DFT results

Q: What does r2SCAN meta-GGA give for CaMgTaN3 in C2?
A: The formation energy from the elements is -1.35 eV atom⁻¹.

Q: What does DFT (PBEsol) give for As₂HfRh₂ in P3̄m1, #164?
A: The volume is 16.9 Å^3/atom.

Task: estimate the r2SCAN meta-GGA result for AgAuPd₄Sn₂ in P4/nmm, #129 (2/2 SL).
Answer: formation energy from the elements -0.37 eV atom⁻¹

Experiment gives Si (Fd-3m) a refractive index of 3.44 (infrared).
Task: estimate the r2SCAN meta-GGA result for Si in P4₃2₁2, #96.
Answer: strong optical absorption onset E_onset at 10 μm⁻¹ 2.023 eV, reflectivity at 589 nm 54.38 %, refractive index n (λ = 589 nm) 6.542, extinction coefficient at 589 nm 0.691, refractive index n (λ = 193 nm) 0.970 and extinction coefficient at 193 nm 2.827